First-principles data

Task: estimate the r2SCAN result for the Ag2Ga(11-21) surface [P-62m] (another cut).
Answer: surface formation energy 0.85 J/m²

Task: estimate the r2SCAN result for the BaPd(20-21) surface [P6_3/mmc].
Answer: surface formation energy 0.65 J/m²